Calculated properties

Task: estimate the PET-OMAD-S (machine-learned potential) result for TaW4Mo (space group P-3m1).
Answer: elastic constant C44 106.0 GPa, Poisson's ratio (Hill average) 0.328, longitudinal speed of sound in a polycrystal 4.820 km/s, transverse speed of sound in a polycrystal 2.436 km/s and elastic Debye temperature 323.3 K

Q: What does GGA-PBEsol give for U2Pt2In(100) (space group P4/mbm, no. 127) (7.7 Å thick film) (remark: not the ground state)?
A: The mean distance to the nearest neighbour is 2.815 Å, the distance between the film's outermost nuclei is 5.967 Å and the shortest distance between two atoms is 2.763 Å.

Task: estimate the GGA-PBEsol result for a S substitutional on Cl (S(Cl)) (site 2 of 2) in rubidium chloride (space group R3m, no. 160) (7.14% S substitution).
Answer: net spin moment of the cell 1 μB

Q: What does EV93 give for Sc5MnCu4(101) (space group P4/mmm, no. 123) (12.5 Å thick film)?
A: The work function is 3.1 eV.

Task: estimate the GGA-PBEsol result for CdHg2Zn2Te5(100) (space group I-4m2, no. 119) (4.5 Å thick film).
Answer: ionization potential 5.1 eV

Task: estimate the MACE-MPA-0 (machine-learned potential) result for Ga3AlBAs5 (space group Cm).
Answer: shear modulus (Hill average) 35.00 GPa, Young's modulus (Hill average) 90.45 GPa, Poisson's ratio (Hill average) 0.292, Vickers hardness (empirical estimate) 5.284 GPa, longitudinal speed of sound in a polycrystal 4.994 km/s and transverse speed of sound in a polycrystal 2.705 km/s

Task: estimate the GGA-PBEsol result for a neutral Mg monovacancy (V(Mg)) (site 2 of 4) in Mg7ZnO8 (space group Pmmm, no. 47) (supercell of 32 atoms).
Answer: net spin moment of the cell 2.001 μB and largest spin moment on one atom 0.188 μB

Q: What does HSE06 hybrid DFT give for CaV2O5 (space group P2_1/m, no. 11) (remark: doubtful)?
A: The theoretical widest gap near the Fermi level is 3.330 eV.

Q: What does r2SCAN meta-GGA give for the (001) surface of rock-salt ZrN (space group Fm-3m) (20.5 Å film)?
A: The density of states within about 0.2 eV of the Fermi level is 0.336 states/eV per atom.

Task: estimate the rSCAN result for magnesium ditantalate (space group C2/m, no. 12).
Answer: formation energy -3.1 eV/atom

Task: estimate the MACE-MPA-0 (machine-learned potential) result for CaPtAl(100) (space group P4/nmm, no. 129) (4.2 Å thick film).
Answer: surface energy 0.8 J/m2

Task: estimate the GGA-PBEsol result for a Zr substitutional on Y (Zr(Y)) in Ba2YPdO6 (space group Fm-3m, no. 225) (1-in-4 replacement).
Answer: density of states within about 0.4 eV of the Fermi level 0.612 states/eV per atom

Q: What does GGA-PBEsol give for MgTl2SiTe4 (space group I-42m)?
A: The elastic constant C13 is 17.68 GPa, the elastic constant C33 is 59.39 GPa, the elastic constant C44 is 13.25 GPa, the Poisson's ratio (Hill average) is 0.295, the longitudinal speed of sound in a polycrystal is 2.545 km/s and the transverse speed of sound in a polycrystal is 1.371 km/s.

Q: What does r2SCAN meta-GGA give for LaNi3Cu (space group Imma, no. 74)?
A: The density of states within about 0.4 eV of the Fermi level is 0.816 states/eV per atom.

Task: estimate the r2SCAN meta-GGA result for half-Heusler LiMgBi (space group F-43m, no. 216).
Answer: bulk modulus 35 GPa

Q: What does N12 give for Mo2CrIr5 (space group Amm2, no. 38)?
A: The density of states within about 0.4 eV of the Fermi level is 0.740 states/eV per atom.